Formula & measured & Theory & Formation energy [eV/atom] \\
\hline
tetragonal Pb$_3$O$_4$ & formation enthalpy -171.7 kcal/mol (red lead, 298 K) & r2SCAN & -1.20 \\